Calculated properties

A C atom (bonded to 3 H and Al; C-Al 1.99 Å) of intact adsorbed AlMe3 on bare monoclinic HfO2(-111) (coverage 0.76 per nm²) was studied in HSE06 ΔSCF on r²SCAN+rVV10 geometries (remark: its lab check passed, but had no case like this), where its C 1s core-level binding energy (CLBE, from the surface's pre-adsorption vacuum level, aligned to one measured peak) equals 288.31 eV. An Al atom (bonded to 3 N at 1.85 to 1.88 Å; 2.0 Å from the defect's centre; 3.4 Å into the Al0.25Ga0.75N from the interface at the Ga face (0001) of Al0.25Ga0.75N) at an N vacancy (charge +1; 4.0 Å into the Al0.25Ga0.75N from the interface at the Ga face (0001) of Al0.25Ga0.75N) in a stack of Al₂O₃ on (0001) Al₀.₂₅Ga₀.₇₅N was studied in HSE06 ΔSCF (remark: atoms' shifts narrowly missed their lab check; one small model of the interface; the glass has partly ordered; the frozen core made Al's shifts 12% off in test molecules), where its change in the same atom's Al 2p binding energy on introducing the defect equals 0.76 eV. Within harmonic transition-state theory on r²SCAN+rVV10//rev-vdW-DF2, the splitting of adsorbed Al(CH₃CH(CH₂)CH₃)3Cl into surface-bound Al(CH₃CH(CH₂)CH₃)3 and one chlorine adatom on the aluminum-terminated (10-11) face of Ni₂Al₃ (remark: the same calculation in rev-vdW-DF2 missed its lab check on barriers; no saddle was found on the path) is found to have a log10(k_f/s⁻¹) at 200 °C of 8.9, a log10(k_f/s⁻¹) at 300 °C of 9.9, a log10(k_f/s⁻¹) at 400 °C of 10.7 and a log10 of the reverse rate constant in s⁻¹ at 300 °C, per site at unit coverages of 7.7. (0001)-oriented wurtzite Al₀.₆₇Sc₀.₃₃N between shorted (111)-oriented platinum electrodes (8 cation planes thick, ordered alloy with zigzag chains of the rarer cation, fcc Pt strained to fit the film, single domain, with 1/3 O added for each outermost cation at its top interface, polarized toward the top interface) was studied in HSE06 band edges on the r²SCAN+rVV10 line-up (remark: this method missed its lab check; an interface reacted), where its electron injection barrier at the electrode from which the polarization points away equals 2.00 eV, its n-type SBH (polarization into the interface) equals 1.27 eV, its hole barrier Φ_h at the interface with negative bound polarization charge equals 1.97 eV and its Schottky barrier for holes Φ_Bp (P toward the contact) equals 2.69 eV. Within r²SCAN, the (100) surface of Ni3Si in Pm-3m (L12 structure, 17.3 Å slab, relaxed in the 1×1 cell, cut between atomic planes 1.73 Å apart, with Ni and Si outermost on one side and Ni on the other, on the side cut with Ni outermost, for the Ni atom 1.66 Å below the outermost atom) (remark: r2SCAN probably overstates the clean faces' magnetism) is found to have a z − z_bulk (z along the outward surface normal) of 0.00 Å, an in-plane displacement from the bulk position of 0.00 Å, a q_Bader of -0.14 e, a minimum Ni-Ni distance of 2.397 Å and a local magnetic moment of 0.39 μB. Within optB86b-vdW, a stack of two WSSe monolayers with opposing dipoles (Se-W-S/S-W-Se) in the AbA BcB arrangement (layers pressed together at 2 GPa, registry given from bottom to top, anions as capital letters) (remark: not checked against measurements) is found to have an E_VBM − E_vac (top side) of -4.602 eV and an energy of the conduction band bottom with the top-side vacuum level set to zero of -3.640 eV. Within HISS, carbon on oxygen's site with extra hydrogen near the interface of amorphous SiO₂ on amorphous InGaZnO₄, model 2 (3.7 Å into the a-InGaZnO₄ from interface 1) (remark: one site in one model; a metastable level in HSE06; the glass itself may hold the carrier; the passivant doesn't stay bonded at the defect; includes a wider rearrangement of the stack; an unsure charge correction; its depth differs with its charge; the same calculation in HSE06 missed its lab check) is found to have an E(+5/+3) − E_V, with E_V of amorphous InGaZnO₄ of 3.11 eV. Within rev-vdW-DF2, SiHI₂ adsorbed on the CH₃O-precovered Si-terminated TaSi₂(10-12) surface (7.9 CH₃O/nm²) (1.53 nm² of surface per periodic cell) (remark: this method missed its lab check on clean surfaces; the surface itself rearranges; the layer rearranges into a lower form than its reference; an adsorbed state may be short-lived; the search may have missed a lower arrangement of the layer; may include a further rebuilding of the surface) is found to have a change in adsorbate binding energy from the clean surface (positive = weakened, negative = strengthened) of 1.15 eV. Within transition-state theory on r²SCAN+rVV10, one Kr atom in MgSiO₃ in the amorphous state (at one cell's bottleneck, in a ring of 3 Mg, 3 Si and 6 O atoms, centred 1.19 Å from the nearest atom of the undisturbed glass, closest contact Kr to Mg 2.59 Å) (remark: not checked against measurements; a learned potential made the glass; bonds of the glass change; a lower path may be missing; uncertain by an order of magnitude or more; a real film may be far more permeable) is found to have a log10 permeability coefficient (mol m⁻¹ s⁻¹ Pa⁻¹) for that cell at 25 °C, dilute gas of -85.7, a log10 permeability coefficient (mol m⁻¹ s⁻¹ Pa⁻¹) for that cell at 200 °C, dilute gas of -59.4, a log10 permeability coefficient (mol m⁻¹ s⁻¹ Pa⁻¹) for that cell at 400 °C, dilute gas of -46.1 and a log10 permeability coefficient (mol m⁻¹ s⁻¹ Pa⁻¹) for that cell at 900 °C, dilute gas of -32.6. An Al atom (in C4H10Al; bonded to 2 C, and to 2 O of the surface) of the adsorbed product of the step O-H* + AlEt3 → O-AlEt2* + C2H6 on surface-hydroxylated m-ZrO₂(001) (7.5 OH_br/nm²) (adsorbate coverage of 0.93 per nm²) was studied in PBEsol ΔSCF on r²SCAN+rVV10 geometries (remark: not checked against measurements; the product may have lower forms), where its Al 2p3/2 core-level shift (CLS) referenced to Al with 3 bonded C neighbors in the isolated AlEt3 molecule equals -1.63 eV. the ligand redistribution W(CH₃)₆(g) + GeH₄(g) → WH(CH₃)₅(g) + GeH₃CH₃(g) was studied in transition-state theory with Eckart tunneling on PBE0-D3(BJ)//ωB97X-D3(BJ) (remark: not checked against measurements), where its log₁₀ of the second-order rate constant (cm³ molecule⁻¹ s⁻¹) in the infinite-pressure limit at 100 °C equals -26.6, its log₁₀ of the second-order rate constant (cm³ molecule⁻¹ s⁻¹) in the infinite-pressure limit at 200 °C equals -24.1, its log₁₀ of the second-order rate constant (cm³ molecule⁻¹ s⁻¹) in the infinite-pressure limit at 300 °C equals -22.5 and its log₁₀ of the second-order rate constant (cm³ molecule⁻¹ s⁻¹) in the infinite-pressure limit at 400 °C equals -21.3. Within r²SCAN-D4//ωB97X-D3(BJ), the exit-channel complex of the gas-phase Rh(CH₂CHCH₂)₃ + GeH₄ → RhH(CH₂CHCH₂)₂ + GeH₃CH₂CHCH₂ ligand exchange (calculated as a singlet) (remark: not checked against measurements) is found to have an enthalpy relative to the separated reactants at 298 K of -7.1 kJ mol⁻¹.